Calculated properties

Sc2IrSn (space group P4/mmm)
functional: optPBE-vdW
formation energy from the elements: -0.8 eV/atom

Zn<sub>3</sub>Sb<sub>6</sub>SeS<sub>2</sub> (space group Cm)
functional: vdW-DF3-opt2
remark: doubtful: it includes the strain energy of another functional's geometry
formation energy from the elements: -0.3 eV/atom

RbInO2 (space group R3m)
functional: optB86b-vdW
formation energy from the elements: -1.7 eV/atom

CsK<sub>2</sub>LaI<sub>6</sub> (space group R3)
functional: SevenNet-0 (machine-learned potential)
formation energy from the elements: -1.7 eV/atom

YRu<sub>2</sub>Ga<sub>3</sub> (space group P6/mmm)
functional: DFT (PBEsol)
formation energy from the elements: -0.4 eV/atom

YC<sub>8</sub> (space group P6/mmm)
functional: DFT (PBEsol)
formation energy from the elements: 0.0 eV/atom

PbCdSTe (space group P3m1)
functional: vdW-DF3-opt2
formation energy from the elements: -0.4 eV/atom

HfSn<sub>2</sub> (space group Cmcm)
functional: TM
formation energy from the elements: -0.4 eV/atom

Nb4Cr (space group R-3m)
functional: HSE06 hybrid DFT
formation energy from the elements: 0.3 eV/atom

WTeO6 (space group R-3)
functional: r2SCAN meta-GGA
formation energy from the elements: -1.6 eV/atom

BiSb<sub>3</sub>Se<sub>2</sub>Te<sub>4</sub> (space group R3m)
functional: vdW-DF-cx
remark: doubtful: it includes the strain energy of another functional's geometry
formation energy from the elements: -0.2 eV/atom

AlB<sub>3</sub>N<sub>3</sub>As (space group Pm)
functional: r2SCAN meta-GGA
formation energy from the elements: -0.6 eV/atom

ordered W<sub>0.5</sub>Mo<sub>0.5</sub> (space group Fd-3m)
functional: DFT (PBEsol)
formation energy from the elements: 0.0 eV/atom

Ge3C (space group P3m1)
functional: PET-MAD-S 1.6 (machine-learned potential)
formation energy from the elements: 0.6 eV/atom

Al<sub>2</sub>TeSe<sub>4</sub> (space group I4/m)
functional: PET-OMat-S (machine-learned potential)
formation energy from the elements: -0.6 eV/atom

ScGa<sub>2</sub>Al<sub>3</sub> (space group P-4m2)
functional: HSE06 hybrid DFT
formation energy from the elements: -0.2 eV/atom